Simulation summary

an extra N atom in amorphous TaC, mean over cells, at the highest saddle of the easiest endless path / r²SCAN (remark: a learned potential made the glass) / distance from N to the nearest host atom: 1.57 Å / coordination number of N: 3.3
OH adlayer on Al-terminated D0_23 ZrAl3(110), supercell area of 1.47 nm² / rev-vdW-DF2 (remark: the surface itself rearranges; lies above a mixture of thinner and denser layers in rev-vdW-DF2) / work function (8.2 per nm²): 2.97 eV / mean Bader charge per adsorbate (8.2 per nm²): -0.95 e
α-Al2O3 (space group R-3c), La on Al's site next to Si on Al's site, charge 0, spin 1/2, about C1 symmetry, nucleus: O with 1 Si at 1.71 Å, 2 Al at 1.83 to 1.93 Å and 1 La at 2.55 Å, 1.71 Å from the atom with the most spin / r2SCAN on HSE06 geometries (remark: this charge is never the stable one; the sign means little, as η is near 1) / quadrupole coupling eQVzz/h of ¹⁷O: -3.58 MHz
S diffusion along the Σ17 (410)[001] symmetric tilt grain boundary in fcc Cu / RPBE (remark: the same calculation in r2SCAN missed its lab check) / migration barrier of the pair of substitutional S and a vacancy on Cu sites (along [001]): 0.72 eV / migration barrier of the pair of substitutional S and a vacancy on Cu sites (along [1-40]): 1.15 eV / migration barrier of the S interstitial or interstitialcy (along [001]): 0.34 eV
WO3 glass, one Ar atom, at the minimum-energy site of one simulation cell, centre 3.17 Å from the closest atom of the guest-free glass, closest contact Ar···O = 3.24 Å / r2SCAN+rVV10 (remark: not checked against measurements; a learned potential made the glass; its cells are open ones, with large voids) / solution energy (from the free gas, negative if bound): -0.28 eV / zero-point correction to the solution energy: 0.01 eV
isolated Hf adatom at the B-type step (triangular microfacet) on Pd(111) / transition-state theory on r2SCAN+rVV10 with PBEsol's prefactor (remark: this method missed its lab check on barriers; the adatom is metastable, as it's lower once it enters or rearranges the surface; the slab's magnetism may be an artefact) / rate per path of hopping along the step's foot (25 °C): 5500 s⁻¹ / rate per path of hopping along the step's foot (100 °C): 280000 s⁻¹ / rate per path of hopping along the step's foot (250 °C): 2.4e+07 s⁻¹ / rate per path of hopping along the step's foot (400 °C): 2.9e+08 s⁻¹
ZrO2 (Pca2₁) doped with Ti at 12.5% of the cation sublattice, biaxially strained (-2%) (001) film, single Zr28Ti4O64 SQS, coherent polarization reversal through the tetragonal structure / r2SCAN+rVV10 (remark: this method missed its lab check; real films switch at far lower fields) / intrinsic coercive field from the path's steepest slope (forward): 9.9 MV/cm / intrinsic coercive field from the path's steepest slope (backward): 14.2 MV/cm
amorphous Ga-Zn-O with Ga:Zn = 1:2, O atom (bonded to 3 Zn at 1.90 to 1.93 Å), no defects, quench #7 / r²SCAN (remark: such values missed their lab check; a learned potential made the glass) / quadrupole coupling C_Q of ¹⁷O: 4.36 MHz / field-gradient asymmetry η: 0.62
loss of one H atom from adsorbed Ni(CH2CHCH2)2 to the surface, forming Ni(CH2CHCH2)(CH2CHCH)* and H*, on Al-terminated NiAl(100) / harmonic transition-state theory on r2SCAN+rVV10//rev-vdW-DF2 (remark: the same calculation in rev-vdW-DF2 missed its lab check on barriers) / log10 of the forward rate constant in s⁻¹ (200 °C): 6.8 / log10 of the forward rate constant in s⁻¹ (300 °C): 8.0 / log10 of the forward rate constant in s⁻¹ (400 °C): 8.8 / log10 of the backward rate constant in s⁻¹ (300 °C, per site at unit coverages): 0.0 / log10 of the reaction probability per collision from the gas (300 °C): 0.0
Be-substituted ZnO (P63mc, Zn-site dopant fraction 1.39%, dopant density 5.9×10²⁰ cm⁻³), periodic neutral impurities, r2SCAN lattice of the undoped host, spin-orbit coupling neglected / r²SCAN (remark: not checked against measurements) / dopant scattering potential for electrons (rms matrix element times cell volume, between states 0.40 Å⁻¹ apart and 0.54 eV from the band edge): 45 eV Å³
amorphous InGaZnO4 surface with OH at an areal density of 6.9 nm⁻², N atom (in C10H31N5Ta; bonded to 2 C and Ta; one of 3 alike) of reacted Ta(NMe2)5 (turned into C10H31N5Ta (with H from the slab, on Ga and O)), coverage = 0.86/nm2 / PBEsol ΔSCF on r2SCAN+rVV10 geometries (remark: not checked against measurements; one small patch, and a learned potential made the glass; the surface is metastable, as it has a lower form; other products may be lower) / core-level N 1s binding-energy shift (relative to N bonded to 2 C and Ta in gaseous Ta(NMe2)5, a mean over 5 such atoms): 0.02 eV
CH3CH(CH3)OH on Mo(110) at an initial Cp coverage of 2.3 nm⁻², supercell area of 1.75 nm² / r2SCAN+rVV10//rev-vdW-DF2 (remark: the same calculation in rev-vdW-DF2 missed its lab check on clean surfaces; the clean surface's cell may differ in width) / change in adsorption energy from the clean surface (positive if weaker): 0.24 eV
amorphous mixed oxide of indium, gallium and zinc in the atomic proportions 2:1:3, O atom (bonded to 1 In, 2 Ga and 1 Zn; 3.99 Å from the defect) at interstitial H (charge +1; as a hydroxyl; nearest metals Zn at 2.4 Å, In at 2.5 Å, Zn at 2.7 Å, In at 2.7 Å and Ga at 3.0 Å) / r²SCAN (remark: not checked against measurements; a learned potential made the glass; includes a lasting rearrangement of the glass; without the cell's charged background, about 0.2 eV higher per unit of positive charge; with the core hole its sign may differ) / initial-state O 1s binding-energy shift (relative to its element's mean in the defect-free film): 0.45 eV / initial-state O 1s binding-energy shift (relative to the same atom without the defect): 0.05 eV
near-interface hydrogen interstitial in SiO2/4H-SiC(1-100), 5.6 Å into the 4H-SiC from interface 2, bonded to 1 C at charge +1, bonded to 4 Si at charge -1 / HSE (remark: one site in one model; this method missed its lab check) / transition level above valence band of 4H-SiC (+1/-1): 1.77 eV / transition level below conduction band of 4H-SiC (+1/-1): 1.37 eV / transition level above valence band of amorphous SiO2 (+1/-1): 4.26 eV / transition level below conduction band of amorphous SiO2 (+1/-1): 3.22 eV
bare tetragonal SrTiO3(001), TiO2-ended, ordered monolayer of the amine C10H6F17N (R-NH2 → RNH2*, R = 1H,1H,2H,2H-perfluorodecyl), areal density 1.65 nm⁻², 1-molecule supercell / optB88-vdW on rev-vdW-DF2 geometries (remark: this kind of calculation missed its lab check; such changes were mostly too negative) / change in work function on coating (the step in the vacuum level, with no band bending): -1.06 eV
insertion RhH(CO)4(g) + GeH2(g) → Rh(GeH3)(CO)4(g) / ωB97X-D3(BJ) / Rh-H distance (broken bond, in the product): 3.34 Å / Rh-H Mayer bond order (broken bond, in the product): 0.00 / Rh-Ge distance (new bond in the product): 2.47 Å / Rh-Ge Mayer bond order (new bond in the product): 0.74 / Ge-H distance (new bond in the product): 1.54 Å / Ge-H Mayer bond order (new bond in the product): 0.94
La2O3(0001) (hexagonal, hydroxylated, 10.0 OH/nm²), O atom (in AlClHO; bonded to H and Al; accepting an H bond from O) of the adsorbed product of the step O-AlCl2* + H2O → O-AlCl(OH)* + HCl (earlier: AlCl3 monomer binds at O-H and loses Cl as HCl), coverage = 0.83/nm2 / PBEsol ΔSCF on r2SCAN+rVV10 geometries (remark: its lab check passed, but had no case like this; one of several forms of this termination; the surface is metastable, as it has a lower form; the product may have lower forms; a little less sure, as it converged slowly) / core-level O 1s binding energy (from the vacuum level of the adsorbate-free surface, calibrated to one measured line): 535.63 eV
MoP (space group P-6m2, no. 187), free-standing 1.66 nm diameter [10-10] nanowire, 84 atoms per unit cell, composition Mo42P42 / RPBE on rescaled r2SCAN geometries (remark: functionals differ widely on its moments) / largest atomic magnetic moment: 0.68 μB / lowest atomic magnetic moment (negative if opposed to the largest): -0.65 μB / net sum of the atomic magnetic moments (per 84-atom cell): 1.72 μB
the reaction SiClI2* → SiI2* + Cl* on Ni/Si-terminated NiSi(010) (axes b < a < c) / optB88-vdW//rev-vdW-DF2 (remark: the same calculation in rev-vdW-DF2 missed its lab check) / activation barrier from the adsorbed reactant: 0.39 eV
amorphous mixed oxide of indium, gallium and zinc in the atomic proportions 1:2:1, O atom (bonded to 2 Ga and 1 Zn at 1.82 to 1.96 Å), no defects, quench #5 / r²SCAN (remark: such values missed their lab check; a learned potential made the glass; the sign means little, as η is near 1) / quadrupole coupling C_Q of ¹⁷O: -4.25 MHz / field-gradient asymmetry η: 0.93
unsupported 12-cation-layer (101) slab cleaved from ferroelectric o-HfO2 (Pca21), spontaneous polarization along c, positive termination gains 1 F⁻ and negative termination has 1 O swapped for F, both per 36 Å² / one-shot HSE06 on r2SCAN+rVV10 orbitals and geometries (remark: not checked against measurements; the bare film is only metastable) / energy change from the bare film (per pair of charges put on the faces, taking up HF and giving off H2O, negative if favorable): -4.645 eV / change in ionisation energy from the bare film (from the bulk band edge, mean of both faces): 0.54 eV
the reaction SiH(CH3)2* → Si(CH3)2* + H* on Pt(111) / harmonic transition-state theory on rev-vdW-DF2 (remark: this method missed its lab check on barriers; no saddle was found on the path) / log10 of the forward rate constant in s⁻¹ (200 °C): 12.9 / log10 of the forward rate constant in s⁻¹ (300 °C): 13.0 / log10 of the forward rate constant in s⁻¹ (400 °C): 13.1 / log10 of the backward rate constant in s⁻¹ (300 °C, per site at unit coverages): 2.7
amorphous mixed oxide of indium, gallium and zinc in the atomic proportions 3:2:1, In atom (neighbours O at 2.13, 2.13, 2.14, 2.16, 2.17 and 2.35 Å; nearest metal Ga at 2.98 Å; 2.5 Å from the defect) at interstitial H (charge +1; as a hydroxyl; nearest metals In at 2.5 Å, In at 2.5 Å, In at 2.6 Å, In at 3.1 Å and Ga at 3.3 Å) / r2SCAN ΔSCF (remark: not checked against measurements; a learned potential made the glass; without the cell's charged background, about 0.2 eV higher per unit of positive charge) / core-level In 3d binding-energy shift (relative to its element's mean in the defect-free film): 0.02 eV
MFM capacitor at V = 0 (film: Pca21 Hf0.5Zr0.5O2 (001), both electrodes: Mo (110)), 8-cation-plane ordered film, bcc Mo strained to the film lattice, abrupt single-domain model, cubic fluorite as the zero of polarization, at the top interface every outermost cation replaced by V and 1/2 O added for each, P directed away from the top interface / r2SCAN+rVV10 (remark: not checked against measurements; sensitive to spin) / shift of the top interface's electron barrier from the stoichiometric interface's: 0.62 eV